At the r2SCAN+D3(BJ)-ATM level, ordered Sn₀.₅Si₀.₂₅Ge₀.₂₅O₂ (space group I4̄m2) (remark: without LO-TO splitting) shows a highest zone-center phonon frequency of 976 cm-1.
According to HSE06, Cd₂SiO₄ (space group I4̄2d) (with the lattice vectors of Zn₂SiO₄) has a theoretical smallest direct gap of 3.543 eV.